compound; space group; functional; remark; net spin moment [μB per atom]
monoclinic Sc5ZrN4; #12; r2SCAN+rVV10; -; 0.00
rhombohedral GeSiTe3; #148; r2SCAN+rVV10; -; 0.00
Zr15VO32; P1; r²SCAN; the magnetic order is undecided; 0.02
ThCr2Si2-type BaZn2P2; -; r²SCAN; -; 0.00
hexagonal AcRh3Sn2; #191; r²SCAN; -; 0.00
rhombohedral ZnSnBiSb; #160; r2SCAN+rVV10; -; 0.00
La4N; Pm-3m; r²SCAN; the magnetic order is undecided; 0.00
Sr26InO27; Fm-3m; r2SCAN0; the magnetic order is undecided; 0.02